Calculated properties

| formula | space group | case | method | remark | maximum zone-center phonon frequency (no LO-TO splitting) [cm⁻¹] |
|---|---|---|---|---|---|
| rhombohedral Li3AsS3Te | R3m | - | MACE-MPA-0 (machine-learned potential) | without LO-TO splitting | 437 |
| tetragonal Ru-Pt-Al compound RuPtAl2 | P4/mmm | - | vdW-DF2 | without LO-TO splitting | 288 |
| trigonal rubidium zinc cobalt hydride (RbZnCoH6) | P312 | - | GGA-PBEsol | without LO-TO splitting | 1898 |
| monoclinic titanium palladium cobalt silicide (TiPd2CoSi4) | Pm | - | PET-OMat-S (machine-learned potential) | without LO-TO splitting | 417 |
| triclinic C10H2CuF12O4 | P-1 | at 4 GPa | optPBE-vdW | without LO-TO splitting | 3233 |
| tetragonal Ta-Nb compound Ta4Nb5 | I4/mmm | - | PET-OMAD-S (machine-learned potential) | without LO-TO splitting | 172 |
| tetragonal Re-Pt-Cu compound Re3Pt12Cu | P4/mmm | - | SevenNet-0 (machine-learned potential) | without LO-TO splitting | 152 |
| Li3N | P6/mmm | +1.2% biaxial strain in the (0001) plane | GGA-PBEsol | without LO-TO splitting | 693 |